| Compound | Symmetry | Method | CIE 1976 lightness | a* (CIELAB colour) | CIELAB b* | C* |
|---|---|---|---|---|---|---|
| Sr-Cu compound SrCu₁₂ | I4/mmm, tetragonal | r2SCAN | 83 | 3 | 5 | 6 |
| Ni-Rh-Au compound Ni₂RhAu | P4/mmm, tetragonal | r2SCAN | 87 | 1 | 5 | 5 |
| Zn2InAs2 | P-3m1 | r2SCAN | 76 | -1 | -2 | 2 |
| PdAuIn2 | P-3m1 | r2SCAN | 85 | 0.00 | 8 | 8 |
| Y-Fe compound YFe | R3̄m, rhombohedral | r²SCAN+rVV10 | 76 | -1 | -2 | 2 |
| La-Co compound La₂Co₃ | P3̄m1, trigonal | r²SCAN+rVV10 | 80 | -1 | 2 | 3 |
| La5SbTe4 | I4/mmm | r²SCAN+rVV10 | 53 | 2 | -1 | 2 |
| titanium cobalt nickel germanide TiCoNiGe | I4̄m2, tetragonal | r2SCAN | 76 | 2 | 0.00 | 2 |
| yttrium scandium gallium nitride Y₂ScGaN | P4/mmm, tetragonal | r2SCAN | 78 | 4 | 5 | 6 |
| Pd-Cu-Zn compound Pd₄Cu₃Zn | I4/mmm, tetragonal | r2SCAN | 83 | 0.00 | 5 | 5 |
| calcium palladium indium phosphide Ca₂Pd₇InP₃ | I4̄m2, tetragonal | r2SCAN | 78 | 1 | 4 | 4 |
| Cs2 P1 Sb1 Yb2 | P4mm, tetragonal | r²SCAN+rVV10 | 55 | 1 | -9 | 9 |
| Sr-Mg-Au-Al compound Sr₂Mg₃Au₄Al | P4̄m2, tetragonal | r2SCAN | 86 | 2 | -1 | 2 |
| Ca-Cu-In compound CaCuIn | Pnma, orthorhombic | r2SCAN | 83 | 0.00 | 1 | 1 |
| lanthanum copper silicide LaCu₃Si₂ | C2/m, monoclinic | r2SCAN | 76 | 1 | 0.00 | 1 |
| lanthanum gold germanide La₃Au₂Ge₄ | C2/m, monoclinic | r2SCAN | 73 | 1 | 2 | 3 |
| yttrium platinum indium germanide Y₂Pt₄InGe₃ | P4̄m2, tetragonal | r2SCAN | 73 | 4 | 6 | 8 |
| Ta-Au-Zn compound TaAu₄Zn₅ | P4/mmm, tetragonal | r2SCAN | 83 | -1 | -1 | 1 |
| CeFe2Ge2 | I4/mmm | r2SCAN | 75 | 0.00 | 7 | 7 |
| Sc-Zr compound ScZr₂ | Cmcm, orthorhombic | r2SCAN | 81 | 1 | 0.00 | 1 |
| Ta3Al | Cmcm | r2SCAN | 79 | -1 | 4 | 4 |
| strontium nitride SrN₂ | I4/mmm, tetragonal | r2SCAN | 76 | 10 | -4 | 11 |
| strontium lead arsenide SrPb₂As₂ | R3̄m, rhombohedral | r²SCAN+rVV10 | 72 | 0.00 | -4 | 4 |
| Ba-Rh-Al compound BaRhAl₁₁ | C2/m, monoclinic | r2SCAN | 88 | 0.00 | 1 | 1 |
| lithium yttrium thorium sulfide Li₄Y₃ThS₈ | R3̄m, rhombohedral | r2SCAN | 45 | -2 | -9 | 9 |
| lutetium molybdenum antimonide Lu₆MoSb₂ | P6̄2m, hexagonal | r²SCAN+rVV10 | 77 | -2 | 8 | 9 |
| Ba2SnBiSb | Pmmn | r²SCAN+rVV10 | 73 | -1 | 0.00 | 1 |
| YZrNi2 | P21/m | r2SCAN | 79 | 0.00 | 1 | 1 |
| V-Ni-Rh compound VNi₂Rh | Pmmn, orthorhombic | r2SCAN | 87 | -1 | -2 | 2 |
| Ta-Pd-Au compound TaPd₂Au₂ | C2/m, monoclinic | r2SCAN | 79 | 0.00 | 3 | 3 |
| Ag5 P1 Se4 Te2 | Amm2, orthorhombic | r²SCAN+rVV10 | 67 | 1 | 2 | 2 |
| Ni-Ta-Ga compound Ni₂TaGa | P6₃/mmc, hexagonal | r2SCAN | 78 | -6 | 0.00 | 6 |